one F atom replacing one O atom in amorphous In-Ga-Zn oxide (In:Ga:Zn atomic ratio 2:3:1), O site originally coordinated by two Ga (1.86, 2.06 Å) and two In (2.20, 2.23 Å), Fermi level at the CBM, relative to ½F2 and ½O2 | DD-PBE0 (remark: a learned potential made the glass; not checked against measurements; one site in one model) | E_f (q = +1): 0.49 eV
an O vacancy in a stack of monoclinic HfO2(010) between Mo(110) electrodes with 5.6 more O per nm², 7.3 Å from the electrode's outer plane at interface 2, in the monoclinic HfO2, at a site bonded to 3 Hf, 9.4×10¹³ per cm² | HSE (remark: one site in one model; another charge is nearly as low) | defect charge state q at the Fermi level of the electrode: 0.00 e | Bader electron transfer from the defect to the electrode: 0.00 | minimum Hf-Hf distance across the vacant site: 3.30 Å
isolated W adatom on W(110) with in-surface Pd at a concentration of 1/4 ML | r2SCAN+rVV10 (remark: the added element's arrangement is assumed) | shortest distance to an W atom at the transition state of the lowest-barrier hop: 2.31 Å | perpendicular height at the transition state for the most favourable hop, referenced to the clean surface's highest atom: 1.74 Å | Bader charge at the transition state of the lowest-barrier hop: 0.08 e | magnitude of the adatom's Hirshfeld spin moment at the transition state of the lowest-barrier hop: 0.00 μB
Al-doped Σ5 (310)[001] symmetric tilt grain boundary of bcc Mo, substitutional at the most compressed Mo site, one solute per 0.78 nm² | r²SCAN (remark: this method missed its lab check) | energy of the segregated solute minus that of the solute on a substitutional site in bulk Mo: 0.13 eV
reaction Ta(NH3)Cp(CO)* → TaCp(CO)* + NH3* on N-terminated ε-TaN(10-11) | harmonic transition-state theory on RPBE//rev-vdW-DF2 (remark: the barrier may be far too high, as the path may not begin at the reactant's lowest pose) | log10 of the forward rate coefficient in s⁻¹ at 200 °C: 13.0 | log10 of the forward rate coefficient in s⁻¹ at 300 °C: 13.1 | log10 of the forward rate coefficient in s⁻¹ at 400 °C: 13.1 | log10 of the reverse rate coefficient in s⁻¹ per surface site at 300 °C, for unit coverages of the reacting species: -0.8
hydroxylated (-111) face of monoclinic-phase HfO2 with singly coordinated OH at 2.3 nm⁻² and bridging OH at 2.3 nm⁻², band of the symmetric C-H stretch of CH3 bonded to O (3 modes per cell) at the reacting site after the step O-H* + Hf(OMe)4 → O-Hf(OMe)3* + MeOH, 1.3 nm² per periodic cell | GGA-PBEsol (remark: the product may have lower forms) | average bond length for the stretching mode: 1.106 Å
clean (100)-oriented TiN surface, MoCl5 adsorbed on a full inhibitor layer of ethanol (bound by EtOH → C2H5O* + ½ H2; 6.7 per nm²), less one molecule per cell,, in-plane cell area 1.78 nm² | optB88-vdW//r2SCAN+rVV10 (remark: not checked against measurements) | ΔE_ads for the molecularly adsorbed state (negative = stable): -2.42 eV
gaseous MoF2Cl⁻, quintet, anion of: chlorodifluoromolybdenum | B2GP-PLYP-D3(BJ)//ωB97X-D3(BJ) | ΔE_elec(triplet − quintet): 0.39 eV
bare Si0.5Ge0.5(100), with buckled dimers (p(2×2)), O atom (in ClMoO2; bonded to Mo) of reacted MoO2Cl2 (split into ClMoO2 (on Ge and Si) and Cl (on Si)), coverage 0.82 per nm² | PBEsol ΔSCF on r2SCAN+rVV10 geometries (remark: not checked against measurements; one random arrangement of the alloy; other products may be lower; less sure, as electrons probably drifted into a level that the hole pulls down) | O 1s binding energy shift relative to O bonded to Mo in gas-phase MoO2Cl2: -2.69 eV
4H-SiC in P63mc, interstitial Pt, in its lowest form at each charge | HSE (remark: not checked against measurements) | minimum principal component of the elastic dipole tensor for q = 0 (positive = expansive): 20.2 eV | second-largest principal component of the elastic dipole tensor for charge state 0 (positive if the defect expands the lattice): 29.5 eV | highest principal component of the elastic dipole tensor, P_max (charge state 0, positive for expansion of the host): 44.6 eV
ZrOsSi in Pnma, r2SCAN structure, axes b < a < c | LAK + Boltzmann transport with a constant mean free path (remark: the same calculation in r2SCAN missed its lab check; its Fermi surface is small, so slight doping could change this greatly; it has a gap, or nearly one, in some functional, so may be no metal; a component's sign depends on the scattering that is assumed) | ordinary low-field Hall coefficient RH for B ∥ a at 295 K (negative for electrons): 102 ×10⁻¹⁰ m³/C | ordinary Hall coefficient for B ∥ b and ωcτ ≪ 1 at 295 K (RH < 0 for electrons): 119 ×10⁻¹⁰ m³/C | low-field ordinary Hall coefficient RH at 295 K for B ∥ c: -233 ×10⁻¹⁰ m³/C | ordinary Hall coefficient R0 in the weak-field limit at 295 K, averaged over directions (negative for electron-like carriers): -3.99 ×10⁻¹⁰ m³/C
interstitial H in a stack of amorphous HfO2 between TaN(001) electrodes with 4.8 more O per nm², 3.2 Å inside the electrode from interface 1, 8.0×10¹³ per cm² | r²SCAN (remark: one site in one model; includes a wider rearrangement of the stack; not checked against measurements) | defect formation energy at the electrode Fermi level, referenced to H2 molecules: 0.62 eV
the gas-phase dissociative electron attachment e⁻ + SeO2Br2 → SeO2Br⁻ + Br | ωB97M-V//ωB97X-D3(BJ) (remark: not checked against measurements) | Eth (thermochemical, 0 K): -3.13 eV
a-In–Ga–Zn–O with cation ratio In:Ga:Zn = 2:1:2, O atom (bonded to 2 In, 1 Ga and 1 Zn; 2.60 Å from the defect) at an O vacancy holding one H (charge -1; as H on metal; the missing O was bonded to 2 In and 2 Zn; nearest metals Zn at 2.0 Å, In at 2.1 Å, In at 2.3 Å, Zn at 2.4 Å and Ga at 2.7 Å) | LAK on r2SCAN geometries (remark: such values missed their lab check; a learned potential made the glass; it may ionize in a larger cell; metals trap two of the electrons, and in HSE06 such forms are almost never as stable as charge +1) | oxygen-17 quadrupolar coupling C_Q: -1.93 MHz
β-Si3N4 in P63/m, interstitial Pt, charge -1, spin 1/2, about C3h symmetry, nucleus: N with 3 Si at 1.72 to 1.76 Å, 2.93 Å from the atom with the most spin, mean of 6 alike | DD-PBE0 on HSE06 geometries (remark: this charge is never the stable one) | ¹⁴N isotropic hyperfine coupling constant: 6.25 MHz | b(¹⁴N) in A∥ = a + 2b: 1.52 MHz | CQ(¹⁴N): -2.31 MHz | atomic spin population (Voronoi partitioning): 0.034 electrons
diamond (C), Te_C, q = -1, S = 1/2, Te relaxed off-site, no electron-phonon scattering | PBEsol (partly with r2SCAN force constants) + T-matrix and Boltzmann transport (remark: the same calculation in r2SCAN missed its lab check on dopants that give free carriers; leaves out scattering by the defect's spin or reorientation; from a small supercell, whose images affect the defect strongly) | defect concentration for a 10% reduction in lattice thermal conductivity at room temperature: 6.6e+17 cm^-3 | defect concentration for a 50% reduction in lattice thermal conductivity at room temperature: 9.2e+18 cm^-3
cubic InP in F-43m, #216, (111)[11-2] shear with a fixed superimposed hydrostatic pressure of 8 GPa, other stresses relaxed to their hydrostatic values, stress and strain in excess of the hydrostatic preload | GGA-PBEsol | true shear stress at a shear strain of 1.4%: 0.32 GPa | true shear stress at a shear strain of 3.5%: 0.73 GPa | true shear stress at a shear strain of 7%: 1.34 GPa | true shear stress at a shear strain of 10.5%: 1.81 GPa | true shear stress at a shear strain of 14%: 2.17 GPa | true shear stress at a shear strain of 17.5%: 2.41 GPa
N in place of O at the 180° domain wall on (010) in polar orthorhombic (Pca21) Hf0.5Zr0.5O2, with the tetragonal pattern kept and the polar layers in register, cations ordered in planes that alternate along c, at -2% biaxial strain across the polar axis, charge -1, defect at (0.25, 0.75, 0.25) of the non-polar parent's cell, 3-fold O site, one defect per 53 Å² of wall, wall moving with oxygen staying in its cation tetrahedron | r2SCAN+rVV10 (remark: not checked against measurements) | domain-wall motion barrier without the defect, for the same wall area: 0.116 eV
amorphous Ga-Zn-O with Ga:Zn = 1:2, O atom (neighbours Ga at 1.85 Å (which has 3 O), Ga at 1.86 Å (4 O), Ga at 1.94 Å (4 O); 1.86 Å from the defect) at an O vacancy (charge +1; the missing O was bonded to 3 Ga; nearest metals Ga at 1.6 Å, Ga at 1.9 Å, Ga at 2.4 Å, Zn at 3.5 Å and Zn at 3.7 Å) | r²SCAN (remark: not checked against measurements; a learned potential made the glass; this form is never the stable one in HSE06) | isotropic ¹⁷O hyperfine constant a_iso: -74.0 MHz | smallest-magnitude principal component of the oxygen-17 hyperfine interaction: -60.0 MHz | intermediate-magnitude principal component of the oxygen-17 hyperfine interaction: -61.0 MHz | oxygen-17 principal hyperfine parameter A of largest magnitude: -100 MHz
a-SiO2, surface OH number density = 4.1 per nm², etch step (*O)3Si(OH) + HCl(g) → (*O)3SiCl + H2O(g) (HCl replacing OH), site with one Si atom initially bonded to four O atoms (1.59, 1.61, 1.64, 1.65 Å), 1.45 nm² surface cell | rev-vdW-DF2//r2SCAN+rVV10 (remark: r2SCAN+rVV10 missed its lab check on barriers; a lower path may exist; one patch of a glass that a learned potential made; one site of one small amorphous model; the surface is metastable, as it has a lower form) | reaction barrier with respect to the adsorbed reactant: 1.38 eV | ETS relative to the separated reactants: 0.90 eV | Ea,rev (from the adsorbed products): 0.59 eV
orthorhombic LuPd2Si in Pnma, #62, r2SCAN-optimized geometry, lattice parameters a > b > c | LAK | ballistic-limit conductance per cross-sectional area, current crossing the (001) plane: 0.193 ×10¹⁵ S/m² | ballistic-limit conductance per cross-sectional area, current crossing the (100) plane: 0.227 ×10¹⁵ S/m² | ballistic-limit conductance per cross-sectional area, current crossing the (010) plane: 0.365 ×10¹⁵ S/m² | ballistic-limit conductance per cross-sectional area, current crossing the (110) plane: 0.293 ×10¹⁵ S/m² | ballistic-limit conductance per cross-sectional area, current crossing the (101) plane: 0.214 ×10¹⁵ S/m² | ballistic-limit conductance per cross-sectional area, current crossing the (011) plane: 0.265 ×10¹⁵ S/m²
wurtzite-type AlN with Sc substituting 33.3% of the cations in c-axis-oriented columns, relaxed lattice, Al32Sc16N48 simulation cell, single ferroelectric domain | HSE | elastic modulus C11: 317 GPa | elastic modulus C12: 149 GPa | elastic modulus C13: 132 GPa | elastic modulus C33: 225 GPa | elastic modulus C44: 105 GPa
h-BN in P63/mmc, Mn on B's site | r2SCAN+rVV10 | nearest-neighbour Mn–N distance, charge state -2: 1.95 Å | manganese displacement from the lattice site in the -2 charge state: 1.17 Å
titanium-doped tetragonal-phase Hf0.5Zr0.5O2 (P42/nmc), doping level 6.25% of cation sites, coherent with the (001) plane of the polar phase at -3% biaxial strain, in its own most stable orientation, one SQS supercell (Hf15Zr15Ti2O64) | GGA-PBEsol (remark: the same calculation in r2SCAN+rVV10 missed its lab check; the tetragonal cell is distorted, and is tetragonal only on average) | one third of the trace of the static dielectric tensor at fixed strain: 43.0 | out-of-plane static permittivity at constant strain, with the four-fold axis perpendicular to the film: 19.2 | smallest principal value of εr^S (static): 19.0 | intermediate principal clamped static permittivity ε^S: 48.7 | largest eigenvalue of the static dielectric tensor at fixed strain: 61.3